DFT results

At the r2SCAN+rVV10 shifted to the HSE06 gap level, Rb3La2ErSe6 [C2/m] shows an index of refraction at 589 nm for light polarized perpendicular to the ab-plane of 2.27, a nb(589 nm) of 2.43 and a na(589 nm) of 2.43. According to r2SCAN, ScKH2As2O8 [#15] has a H–O nearest-neighbor distance of 0.99 Å, an As–O nearest-neighbor distance of 1.67 Å, a Sc–O nearest-neighbor distance of 2.06 Å and a K–O nearest-neighbor distance of 2.70 Å. At the r2SCAN level, IrSr2Rb2O6 [#12] shows a magnitude of the spin contribution to the iridium magnetic moment in the presence of SOC of 1.14 μB and a magnitude of the spin contribution to the oxygen magnetic moment in the presence of SOC of 0.17 μB. At the r2SCAN level, LaMg3Ni2 [C2/m] shows a volume per atom of 20.2 Å³/atom.